Simulation summary

- diamond cubic elemental silicon, complex formed by a substitutional sulfur atom and a substitutional carbon atom (SSi–CSi), charge +1, spin 1/2, about C3v symmetry, nucleus: Si with 4 Si at 2.35 to 2.37 Å, 3.37 Å from the atom with the most spin, mean of 3 alike: PBEsol on HSE06 geometries (remark: sensitive to the k-mesh) net spin within the atom's Voronoi cell 0.026 electrons
- monoclinic hafnium(IV) oxide in P21/c, complex formed by an oxygen-site vacancy and a titanium-for-hafnium substitution (VO–TiHf), charge -2, spin 1, on the O site with 4 Hf at a mean 2.20 Å, about C1 symmetry, nucleus: Hf with 6 O at 2.05 to 2.26 Å, 3.25 Å from the atom with the most spin: DD-PBE0 on HSE06 geometries net spin within the atom's Voronoi cell 0.035 electrons
- 4H-carborundum in P63mc, complex formed by a phosphorus-for-silicon substitution and a fluorine-for-carbon substitution (PSi–FC), 4H polytype, charge +1, spin 1/2, on the hexagonal site of Si and the quasi-cubic site of C, about C1 symmetry, nucleus: Si with 3 C at 1.86 to 1.88 Å, with the most spin: r2SCAN on HSE06 geometries net spin within the atom's Voronoi cell 0.437 electrons
- alpha-quartz SiO2 in P3221, interstitial O, charge +1, spin 1/2, about C1 symmetry, nucleus: Si with 4 O at 1.58 to 1.77 Å, 2.65 Å from the atom with the most spin: r2SCAN on HSE06 geometries net spin within the atom's Voronoi cell -0.005 electrons